Calculated properties

We ran r²SCAN+SOC on RhSn4 [Ccce] and found that its density of states N(E) averaged over approximately E_F ± 0.2 eV is 0.338 states/eV per atom.
When a neutral Rb interstitial in RbAgSiF6 [P312] (27-atom cell, from the pure elements) is calculated with vdW-DF-C09, the formation enthalpy is -1.64 eV.
When Cd substituting for Zn (5-fold site) in SrRh2Zn2 [Fmmm] (1 in 12) is calculated with DFT-r2SCAN, the density of states N(E) averaged over approximately E_F ± 0.4 eV is 0.574 states/eV per atom.
We ran optPBE-vdW on a 2D form of nickel(IV) oxide [P63mc] (2 layers) and found that its ionization potential (IP) is 8.35 eV.
We ran AM05 on neutral interstitial oxygen in Ba3OS2 [P-3m1] (24-atom cell, from the pure elements) and found that its formation enthalpy is -1.09 eV.
We ran DFT-PBEsol on ThIrSi3 [I4mm] (under -2% of biaxial strain in the (001) plane (on the ordered crystal's own axes)) and found that its density of states N(E) averaged over approximately E_F ± 0.4 eV is 0.397 states/eV per atom.
When a neutral palladium-on-zirconium antisite defect in ZrPdAg [P63/mmc] (36-atom cell) is calculated with r²SCAN+SOC, the density of states N(E) averaged over approximately E_F ± 0.4 eV is 0.658 states/eV per atom.
When the (101) facet of Th2Ge [I4/mcm] (6.9 Å film) is calculated with r²SCAN+rVV10, the work function is 3.00 eV.
We ran DFT-r2SCAN on a neutral vacancy on the niobium sublattice in Hf5NbN6 [P-6m2] (48-atom cell, from the pure elements) and found that its formation enthalpy is 2.88 eV.
We ran MACE-MPA-0 (machine-learned potential) on Ti4CoAg [P4/mmm] and found that its arithmetic mean of the Voigt and Reuss shear moduli is 52.65 GPa, its isotropic Young's modulus in the Voigt–Reuss–Hill (VRH) scheme is 140.6 GPa, its C11 is 230.3 GPa, its C12 is 88.17 GPa, its C13 is 113.7 GPa and its C33 is 190.1 GPa.
When an oxygen dopant on a fluorine site in Fr2NaTlF6 [Fm-3m] (4.17% O) is calculated with TASK, the total magnetization of the cell is 0.995 μ_B and the maximum local spin moment is 0.835 μ_B.
We ran DFT-r2SCAN on the (110) surface of Sc2CoGa [Fm-3m] (6.8 Å film) (remark: not the ground state; doubtful) and found that its work function is 3.91 eV.
When the (001) surface of PtNi3Si4 [P21/m] (11.3 Å film) is calculated with r²SCAN+rVV10, the work function is 4.66 eV.
When N substituting for O (site 3 of 3) in β-Li3PO4 [Pmn21] (1 in 16) is calculated with AM05, the total magnetization of the cell is 1 μ_B and the maximum local spin moment is 0.746 μ_B.
When BaMg2PtAu [I4mm] is calculated with DFT-PBEsol, the min. optical phonon freq. at Γ (imag. as negative) is 73.31 1/cm.
When SnPt3S8 [P-3m1] is calculated with DFT (LDA), the conduction-band effective mass is 0.41 mₑ.
We ran DFT-r2SCAN on Cu substituting for Ir (site 3 of 3) in WIr2Co [Amm2] (1 in 16) and found that its density of states N(E) averaged over approximately E_F ± 0.4 eV is 0.530 states/eV per atom, its spin polarization around the Fermi energy is 2.21 % and its maximum local spin moment is 1.374 μ_B.
We ran DFT-HSE06 on a (110)-oriented film of BaZn (about 11 Å thick, with Ca for the outermost Ba) and found that its density of states N(E) averaged over approximately E_F ± 0.2 eV is 0.590 states/eV per atom.
When HfAgZn [P-62m] is calculated with BEEF-vdW (remark: doubtful: it includes the strain energy of another functional's geometry), the enthalpy of formation is 0.02 eV per atom.
When the (11-20) surface of In3Ga2As2Sb3 [R3m] (4.4 Å film) is calculated with DFT (LDA) (remark: doubtful: it includes the strain energy of another functional's geometry), the surface energy σ is 0.49 J m-2.
When B5PAs3Sb [R3m] is calculated with PET-OMat-S (machine-learned potential), the cell volume per atom is 14.4 A^3/atom.
We ran r²SCAN+D3(BJ) on a 2D form of tantalum(IV) telluride [R3m] (3 layers) and found that its average nearest-neighbor distance is 2.792 Å, its thickness between the outermost atoms is 17.53 Å and its mean interlayer distance is 6.950 Å.
When the (11-20) facet of YFeGe2 [R-3m] (8.0 Å film) is calculated with DFT-PBEsol (remark: not the ground state; doubtful), the average nearest-neighbor distance is 2.512 Å, the geometric slab thickness excluding atomic radii is 6.302 Å and the shortest interatomic distance is 2.385 Å.
When a neutral gold-on-tantalum antisite defect in TaAu2Cu [P4/mmm] (32-atom cell) is calculated with DFT-PBEsol, the density of states N(E) averaged over approximately E_F ± 0.4 eV is 0.542 states/eV per atom.